Computed values

## monoclinic gallium sesquioxide [C2/m, No. 12], β-Ga2O3-type structure, b < c < a, β = 104°, equibiaxial tensile strain in the (100) plane, relaxed along the plane normal
HSE06 on r2SCAN geometries results
remark: not checked against measurements; in r2SCAN an instability sets in before the peak
theoretical biaxial strength estimated at the peak-stress strain from r2SCAN: 14.2 GPa

## clean amorphous InGaZnO4 surface, C atom (bonded to 3 H and C; C-C 1.54 Å) of intact adsorbed GaEt3, areal coverage of 0.86 per square nanometer
r2SCAN ΔSCF on r2SCAN+rVV10 geometries results
remark: not checked against measurements; one small patch, and a learned potential made the glass; partly dissociated, with a bond stretched by over 18%; at best metastable, as a reacted form is lower
C 1s chemical shift ΔE_b against C with 3 H and one C as neighbours in triethylgallium vapour: 0.60 eV
initial-state part of the C 1s shift (relative to C bonded to 3 H and C in gaseous GaEt3): 2.06 eV
final-state (screening) part of the C 1s shift (relative to C bonded to 3 H and C in gaseous GaEt3): -1.46 eV

## dried a-SiO2 with strained, exposed Si sites and 1.4 free OH/nm², reaction MoO2Cl2 → MoO2Cl2* (in which the surface's O-Si bond parts) at a full inhibitor layer of butanethiol (bound by BuSH → C4H9S* + H*; 0.7 per nm²), lateral cell area: 1.45 nm²
r2SCAN+rVV10 results
remark: an unconfirmed saddle; one patch of a glass that a learned potential made; the slab has a lower form
net Bader charge of the reacting Si atom at the TS: 3.34 e
net Bader charge of the reacting Mo atom at the TS: 2.53 e

## the gas-phase dissociative electron attachment e⁻ + InEtCl → InEt⁻ + Cl
ωB97M-V//ωB97X-D3(BJ) results
remark: not checked against measurements
0 K thermochemical limit for the reaction: 2.74 eV